With DFT (r2SCAN), we obtain for orthorhombic Hf2Pd3In intermetallic (Cmmm, no. 65) a V/N of 18.1 Å3/atom. Calculations on the 119Sn nuclear gamma resonance (NGR) spectrum of orthorhombic lithium tin bromide (LiSn2Br6) (Pnnm, no. 58) with r2SCAN+rVV10 yield a Sn isomer shift relative to CaSnO3 or SnO2 of 3.49 mm/s, a Mössbauer quadrupole splitting of tin of 0.19 mm/s, a Sn-site Vzz of -2.01 ×10²¹ V/m² and a η of the EFG at Sn of 0.88. With r2SCAN+U, we obtain for monoclinic BaFe(PO4)2 (C2/m, no. 12) a Ba 5p orbital occupancy per atom of 6.0, a barycentre of the filled part of the Ba 5p band referenced to the Fermi energy of -10.25 eV, a Fe 3d orbital occupancy per atom of 5.6, a barycentre of the filled part of the Fe 3d band referenced to the Fermi energy of -5.84 eV, a P 3p orbital occupancy per atom of 1.0 and a barycentre of the filled part of the P 3p band referenced to the Fermi energy of -4.87 eV. Calculations on cubic barium iron hafnium oxide (Ba2FeHfO6) (Fm-3m, no. 225) with r2SCAN+U yield a fractional change in magnetic moment per fractional change in volume of 0.42 and a B of 153 GPa. Calculations on tetragonal CaLa2MgNi intermetallic (P4/mmm, no. 123) with DFT (r2SCAN) yield an ε′(633 nm) of -4.1 and an imaginary permittivity ε″ at 633 nm of 18. With DFT (r2SCAN), we obtain for tetragonal barium copper zinc germanide (BaCuZnGe2) (I-4m2, no. 119) an absorptive part ε2 of the interband dielectric function averaged from 800 to 2500 nm of 14. With r2SCAN+U, we obtain for Ag2CoAlF7 (P-1) an average electron effective mass of 0.57 m_e. Calculations on orthorhombic potassium nickel rhodium fluoride (KNiRhF5) (Imma, no. 74) with r2SCAN+U yield a V/N of 13.9 Å3/atom. With r2SCAN+rVV10, we obtain for CsCePo2 (R-3m) a heat of formation of -1.42 eV/atom. With DFT (r2SCAN), we obtain for orthorhombic Y3CBi (Cmmm, no. 65) an average QTAIM atomic volume of Y of 18.6 Å³, an average QTAIM atomic volume of C of 19.7 Å³ and an average QTAIM atomic volume of Bi of 46.1 Å³. Calculations on RbK2Tl3Br6 (C2/m) with r2SCAN+rVV10 yield a closest K–Br contact distance of 3.26 angstrom, a closest Tl–Br contact distance of 3.26 angstrom and a closest Rb–Br contact distance of 3.35 angstrom. With DFT (r2SCAN), we obtain for SrAcTcN4 (P21/m) a stiffness coefficient c11 of 125 GPa, a stiffness coefficient c12 of 38.8 GPa, a stiffness coefficient c13 of 64.3 GPa, a stiffness coefficient c22 of 90.4 GPa, a stiffness coefficient c23 of 37.2 GPa and a stiffness coefficient c33 of 74.7 GPa. Calculations on orthorhombic Sr2Ni2Ir intermetallic (Immm, no. 71) with DFT (r2SCAN) yield a V/N of 20.9 Å3/atom. With r2SCAN+rVV10, we obtain for cubic ordered ZnTe0.75Se0.25 (P-43m, no. 215) an average QTAIM atomic volume of Zn of 16.3 Å³, an average QTAIM atomic volume of Te of 38.7 Å³ and an average QTAIM atomic volume of Se of 32.1 Å³. Calculations on Sc2TaIr5B2 (P4/mbm) with DFT (r2SCAN) yield a mean Bader effective charge QB of Sc of 1.72 e, a mean Bader effective charge QB of Ta of 1.61 e, a mean Bader effective charge QB of Ir of -1.01 e and a mean Bader effective charge QB of B of -0.01 e. With DFT (r2SCAN), we obtain for orthorhombic Sr2PdZn3 intermetallic (Fmmm, no. 69) an Im ε_inter at ħω = 0.5 eV of 96, an Im ε_inter at ħω = 0.75 eV of 32, an Im ε_inter at ħω = 1 eV of 14, an Im ε_inter at ħω = 1.25 eV of 17, an Im ε_inter at ħω = 1.5 eV of 21 and an Im ε_inter at ħω = 2 eV of 8.2. With DFT (r2SCAN), we obtain for cubic ZnGa7 intermetallic (Fm-3m, no. 225) a Zn 3d orbital occupancy per atom of 10, a barycentre of the filled part of the Zn 3d band referenced to the Fermi energy of -7.72 eV, a Ga 4s orbital occupancy per atom of 1.2, a barycentre of the filled part of the Ga 4s band referenced to the Fermi energy of -5.36 eV, a Ga 4p orbital occupancy per atom of 1.9 and a barycentre of the filled part of the Ga 4p band referenced to the Fermi energy of -4.57 eV. Calculations on orthorhombic Th3Pt intermetallic (Cmcm, no. 63) with DFT (r2SCAN) yield an ε′(633 nm) of -18 and an imaginary permittivity ε″ at 633 nm of 28. With DFT (r2SCAN), we obtain for tetragonal MnAu8Zn5 intermetallic (I-4, no. 82) a Mn 3d orbital occupancy per atom of 5.5, a barycentre of the filled part of the Mn 3d band referenced to the Fermi energy of -3.52 eV, an Au 5d orbital occupancy per atom of 9.8, a barycentre of the filled part of the Au 5d band referenced to the Fermi energy of -4.78 eV, a Zn 3d orbital occupancy per atom of 10 and a barycentre of the filled part of the Zn 3d band referenced to the Fermi energy of -7.71 eV. With DFT (r2SCAN), we obtain for orthorhombic NaYbGeO4 (Pnma, no. 62) a pressure derivative of the band gap of 8.4 meV/GPa, a calculated band gap volume deformation potential of -0.85 eV, a calculated logarithmic volume derivative of the minimum direct bandgap of -0.84 eV, a fractional change in magnetic moment per fractional change in volume of 0.01 and a B of 101 GPa. With DFT (r2SCAN), we obtain for trigonal sodium silver hafnium fluoride (NaAgHfF6) (P-31c, no. 163) an effective mass of holes in the a–b plane of 14 m_e and an effective hole mass along the crystallographic c axis of 14 m_e. Calculations on rock-salt zirconium nitride (Fm-3m, no. 225) with DFT (r2SCAN) (remark: metallic, and in good metals electrons carry most of the heat) yield a Wiedemann–Franz electronic thermal conductivity at 300 K of 51 W/mK, a B/G of 1.69, a longitudinal elastic wave velocity (vl) of 8.08 km s⁻¹, a transverse acoustic velocity of 4.65 km s⁻¹, a Debye sound velocity vD of 5.16 km s⁻¹, a Debye temperature (ΘD) of 670 K and a κL,min of 1.8 W/mK. As measured, it has a Debye temperature of 515 K (calorimetric). Calculations on SnRuS (P21/c) with hybrid DFT (HSE06) yield a calculated Eg^SOC of 0.00 eV. Calculations on orthorhombic lanthanum scandium silicide (LaScSi4) (Pbam, no. 55) with DFT (r2SCAN) yield a closest Si–Si contact distance of 2.29 angstrom, a closest Sc–Si contact distance of 2.82 angstrom and a closest La–Si contact distance of 3.20 angstrom.